Computed values

compound & symmetry & case & functional & remark & result \\
\hline
HfZrO₄ & Pc & defect pair of a Hf vacancy and F substituting for O (V_{Hf}–F_{O}), chemically ordered alloy & r²SCAN & the host may rearrange around F_O–v_Hf(0); F_O–v_Hf can rearrange into a lower defect & (3-/0) transition level above the valence band 0.88 eV \\
Nb₄CoP (101) & P4/mcc & top layer 2 Nb, then CoP & r²SCAN & - & electron work function 4.09 eV \\
wurtzite BeTe & - & Mg substituting for Be (Mg_{Be}) & DD-RSH-CAM & - & (2-/0) transition level above the valence band 2.94 eV; (2-/0) transition level below the conduction band 0.22 eV \\
SrGa₂O₄ & P2₁/c & neutral Sr vacancy (V_{Sr}), 4e site (0.2, 0.15, 0.2), under Sr-rich conditions & r²SCAN & - & defect formation enthalpy ΔH_f 10.07 eV \\
DyPS₄ & I4₁/acd & H interstitial (Hᵢ) & r2SCAN with HSE06 band edges & 4f levels left out & (-/+) transition level above the valence band 2.16 eV; (-/+) transition level below the conduction band 1.05 eV \\
M'-LuTaO4 & P2/c & interstitial Lu, in the growth that favours it most & r2SCAN with HSE06 band edges & - & formation energy for E_F in the middle of the band gap 2.37 eV \\
dreyerite (BiVO₄) & - & (100) face, top layer O, then BiVO₂, from the bulk band edges & r²SCAN & - & ionization potential 7.65 eV \\
Rb₂AgCl₃ (001) & Pnma & top layer Ag, then Cl, from the bulk band edges & r2SCAN+rVV10 & - & conduction band minimum below the vacuum level 2.94 eV \\
ZnSnF₆ & R3̄ & F vacancy (V_{F}) & DD-RSH-CAM & - & (0/+) donor level above the valence band 7.92 eV; (0/+) donor level below the conduction band 2.83 eV; (-/0) acceptor level above the valence band 8.22 eV; (-/0) acceptor level below the conduction band 2.53 eV \\
Y₃CuO₆ & P1̄ & Y vacancy (V_{Y}), 2i site at (0.39, 0.47, 0.73) & r2SCAN with HSE06 band edges & further charges may be stable & (+/2+) double donor level above the valence band 0.27 eV; (+/2+) double donor level below the conduction band 1.99 eV; (0/+) donor level above the valence band 0.72 eV; (0/+) donor level below the conduction band 1.54 eV; (-/0) acceptor level above the valence band 1.22 eV; (-/0) acceptor level below the conduction band 1.04 eV \\
AgCd₂InS₄ (110) & I4̄2m & top layer AgInS₂, then Cd₂S₂, from the bulk band edges & r2SCAN+rVV10 & - & ionization potential 6.00 eV \\
ferroelectric orthorhombic HfO₂ & - & defect pair of Zr substituting for Hf and F substituting for O (Zr_{Hf}–F_{O}) & PBE0 & - & pair binding energy (> 0 is attractive) for F_{O}• + Zr_{Hf}× ⇌ (F_{O}–Zr_{Hf})• 0.00 eV; pair binding energy (> 0 is attractive) for F_{O}× + Zr_{Hf}× ⇌ (F_{O}–Zr_{Hf})× 0.34 eV \\